DFT results

COOH adsorbed on Ru(0001) precovered with 1.3 PhEt per nm², 1.59 nm² cell, PhEt: ethylbenzene
functional: rev-vdW-DF2
nearest surface Ru distance from adsorbate O: 2.18 Å
nearest surface Ru distance from adsorbate C: 2.02 Å
longest O-C bond length in the adsorbate: 1.35 Å
intramolecular O–H bond length of the adsorbed species: 0.98 Å